At the MACE-MPA-0 (machine-learned potential) level, Pb2BiVO6 in P4/mmm (remark: not the ground state) shows a wavenumber of the lowest-lying optical phonon at the Brillouin zone centre (negative if imaginary) of -147.9 cm⁻¹.
According to PBEsol, BaCdAsF in P4/nmm (+2% uniaxial strain along [001]) has a wavenumber of the lowest-lying optical phonon at the Brillouin zone centre (negative if imaginary) of 56.77 cm⁻¹.
At the PBEsol level, KCdSb in P4/nmm (remark: doubtful) shows a wavenumber of the lowest-lying optical phonon at the Brillouin zone centre (negative if imaginary) of 35.78 cm⁻¹.
At the PBE level, cesium hexachlorogermanate in Fm-3m (-1.5% biaxial strain parallel to (001)) shows a wavenumber of the lowest-lying optical phonon at the Brillouin zone centre (negative if imaginary) of 47.57 cm⁻¹.
According to PET-MAD-S 1.6 (machine-learned potential), PdCu3InBi in P-6m2 has a wavenumber of the lowest-lying optical phonon at the Brillouin zone centre (negative if imaginary) of -50.30 cm⁻¹.
At the PBE+D3(BJ) level, WSSe in P-6m2 shows a wavenumber of the lowest-lying optical phonon at the Brillouin zone centre (negative if imaginary) of 19.54 cm⁻¹.
At the r²SCAN level, W3CP2 in R32 shows a wavenumber of the lowest-lying optical phonon at the Brillouin zone centre (negative if imaginary) of 129.3 cm⁻¹.
At the PET-OMat-S (machine-learned potential) level, Pd2GeSi in P2_1 shows a wavenumber of the lowest-lying optical phonon at the Brillouin zone centre (negative if imaginary) of 55.19 cm⁻¹.
At the MACE-MPA-0 (machine-learned potential) level, TiSn2C3 in P3m1 shows a wavenumber of the lowest-lying optical phonon at the Brillouin zone centre (negative if imaginary) of -479.4 cm⁻¹.
At the PBE level, half-Heusler titanium nickel tin (+2.25% biaxial strain parallel to (001)) shows a wavenumber of the lowest-lying optical phonon at the Brillouin zone centre (negative if imaginary) of 195.6 cm⁻¹.
According to MACE-MPA-0 (machine-learned potential), Pb4CdSnTe6 in P-3m1 has a wavenumber of the lowest-lying optical phonon at the Brillouin zone centre (negative if imaginary) of 22.60 cm⁻¹.
At the PET-OMat-S (machine-learned potential) level, RuCoNiGe6 in Imm2 shows a wavenumber of the lowest-lying optical phonon at the Brillouin zone centre (negative if imaginary) of 82.47 cm⁻¹.